| crystal | case | method | remark | result |
|---|---|---|---|---|
| amorphous In-Zn oxide (In:Zn = 1:2) | Zn atom (neighbours O at 1.98, 1.99, 1.99 and 2.08 Å; H at 1.83 Å; nearest metal Zn at 2.91 Å; 1.83 Å from the defect) at interstitial H (charge -1; as H on metal; nearest metals Zn at 1.8 Å, In at 1.9 Å, In at 2.3 Å, Zn at 2.8 Å and Zn at 3.2 Å) | LAK ΔSCF on r2SCAN geometries | not checked against measurements; a learned potential made the glass; usually not the lowest form at this charge; includes a lasting rearrangement of the glass; without the cell's charged background, about 0.2 eV higher per unit of positive charge | core-level Zn 2p binding-energy shift (relative to its element's mean in the defect-free film) -0.13 eV |
| Zr at the Σ11 (113)[1-10] symmetric tilt grain boundary in bcc Mo | substituted for the most compressed Mo atom, one solute atom per 0.99 nm² of grain boundary | r2SCAN | this method missed its lab check | segregation energy from a substitutional site in bulk Mo (negative if bound) 0.58 eV |